DFT results

Formula & Case & Functional & Remark & Nuclear quadrupole coupling constant C_Q of ⁶⁷Zn [MHz] \\
\hline
In-Zn-O in the amorphous phase (In:Zn at. ratio 1:3) & Zn atom (bonded to 4 O; 3.07 Å from the defect) at an O vacancy holding one H (charge -1; as H on metal; the missing O was bonded to 1 In and 3 Zn; nearest metals Zn at 1.5 Å, Zn at 1.9 Å, In at 2.2 Å, Zn at 2.7 Å and Zn at 2.9 Å) & LAK on r2SCAN geometries & such values missed their lab check; a learned potential made the glass; it may ionize in a larger cell; metals trap two of the electrons, and in HSE06 such forms are almost never as stable as charge +1 & 16.9 \\